When rhombohedral MgNi$_{4}$O$_{8}$ (#166) is calculated with r2SCAN+U, the shear modulus is 76 GPa and the Young modulus is 191 GPa.